{"formula": "LiCo6P4", "sg": "P-6m2, hexagonal", "case": "biaxially strained by +4.5% in the (10-10) plane", "xc": "PBE", "lattice parameter c [Å]": 3.480, "crystallographic density Dx [g cm⁻³]": 6.166, "avg. NN distance rNN [Å]": 2.259, "shortest bond length from P to its first coordination sphere [Å]": 2.155, "maximum first-shell bond length around phosphorus [Å]": 2.400, "lattice strain Δd/d0 of the (10-10) planes [%]": -2.982}
{"formula": "In2GaAlP4", "sg": "I-4, tetragonal", "case": "biaxially strained by -2% in the (100) plane", "xc": "PBEsol", "lattice parameter c [Å]": 11.05, "crystallographic density Dx [g cm⁻³]": 4.212, "avg. NN distance rNN [Å]": 2.392, "shortest bond length from Ga to its first coordination sphere [Å]": 2.346, "maximum first-shell bond length around gallium [Å]": 2.348, "lattice strain Δd/d0 of the (100) planes [%]": 2.037}
{"formula": "TiCrCo2Sb2", "sg": "R3m, rhombohedral", "case": "uniaxially strained by +0.5% along [11-20]", "xc": "PBEsol", "lattice parameter c [Å]": 19.96, "crystallographic density Dx [g cm⁻³]": 7.909, "avg. NN distance rNN [Å]": 2.474, "shortest bond length from Cr to its first coordination sphere [Å]": 2.473, "maximum first-shell bond length around chromium [Å]": 2.531, "average lateral strain [%]": -0.150}
{"formula": "Ca2SeTe", "sg": "R-3m, rhombohedral", "case": "biaxially strained by -3% in the (10-10) plane", "xc": "PBE", "lattice parameter c [Å]": 20.84, "crystallographic density Dx [g cm⁻³]": 4.194, "avg. NN distance rNN [Å]": 2.999, "shortest bond length from Ca to its first coordination sphere [Å]": 2.963, "maximum first-shell bond length around calcium [Å]": 3.142, "lattice strain Δd/d0 of the (10-10) planes [%]": 2.131}
{"formula": "Cs2HfCl3I3", "sg": "R3m, rhombohedral", "xc": "PBE", "remark": "doubtful", "lattice parameter c [Å]": 19.53}
{"formula": "hcp Cd", "case": "uniaxially strained by +1.5% along [11-20]", "xc": "PBEsol", "lattice parameter c [Å]": 5.270, "crystallographic density Dx [g cm⁻³]": 8.933, "avg. NN distance rNN [Å]": 3.011, "shortest bond length from Cd to its first coordination sphere [Å]": 3.011, "maximum first-shell bond length around cadmium [Å]": 3.175, "average lateral strain [%]": -0.452, "measured": "unstrained Cd (HCP, P63/mmc): a = 2.979, c = 5.618 Å; unstrained Cd (hcp, P63/mmc): density 8650 kg/m³, or 8.65 g/cm³ (293 K)"}
{"formula": "Ga3NO3", "sg": "P6_3/m, hexagonal", "case": "biaxially strained by -2.4% in the (10-10) plane", "xc": "PBEsol", "lattice parameter c [Å]": 3.035, "crystallographic density Dx [g cm⁻³]": 5.048, "avg. NN distance rNN [Å]": 1.842, "shortest bond length from Ga to its first coordination sphere [Å]": 1.819, "maximum first-shell bond length around gallium [Å]": 1.893, "lattice strain Δd/d0 of the (10-10) planes [%]": 2.391}
{"formula": "GaVCGe", "sg": "R3m, rhombohedral", "xc": "PBEsol", "remark": "doubtful", "lattice parameter c [Å]": 20.27}
{"formula": "Zn2SeTe", "sg": "P3m1, trigonal", "case": "biaxially strained by +2% in the (10-10) plane", "xc": "PBE", "lattice parameter c [Å]": 7.053, "crystallographic density Dx [g cm⁻³]": 5.142, "avg. NN distance rNN [Å]": 2.554, "shortest bond length from Te to its first coordination sphere [Å]": 2.636, "maximum first-shell bond length around tellurium [Å]": 2.716, "lattice strain Δd/d0 of the (10-10) planes [%]": -1.432}
{"formula": "Ta3V7Ge6", "sg": "P-62m, hexagonal", "case": "biaxially strained by +3% in the (10-10) plane", "xc": "PBEsol", "lattice parameter c [Å]": 5.075, "crystallographic density Dx [g cm⁻³]": 9.255, "avg. NN distance rNN [Å]": 2.524, "shortest bond length from Ta to its first coordination sphere [Å]": 2.570, "maximum first-shell bond length around tantalum [Å]": 3.321, "lattice strain Δd/d0 of the (10-10) planes [%]": -1.841}
{"formula": "GeBi2Ga2Te7", "sg": "P3m1", "case": "at 1.5 GPa", "xc": "r2SCAN+rVV10", "remark": "doubtful: two programs disagree under rev-vdW-DF2", "lattice parameter c [Å]": 23.34}
{"formula": "CoAl", "sg": "R-3m, rhombohedral", "case": "uniaxially strained by -1.5% along [11-20]", "xc": "PBEsol", "lattice parameter c [Å]": 11.54, "crystallographic density Dx [g cm⁻³]": 6.006, "avg. NN distance rNN [Å]": 2.458, "shortest bond length from Al to its first coordination sphere [Å]": 2.458, "maximum first-shell bond length around aluminum [Å]": 2.686, "average lateral strain [%]": 0.459, "measured": "unstrained CoAl (B2, Pm-3m): density 6.14 g/cm³ (from lattice parameters)"}